{"formula": "Te (tellurium)", "sg": "R-3, no. 148", "case": "at 300 K", "xc": "r2SCAN+rVV10", "ω at 50% κph accumulation [1/cm]": 32, "ω at 90% κph accumulation [1/cm]": 78}
{"formula": "4H-ZnSe", "sg": "P63mc", "case": "electrons", "xc": "r2SCAN + spin-orbit coupling", "S at carrier concentration 1e+18 cm⁻³ and T = 600 K [uV/K]": -324, "S at carrier concentration 1e+19 cm⁻³ and T = 600 K [uV/K]": -146, "S at carrier concentration 1e+20 cm⁻³ and T = 600 K [uV/K]": -45}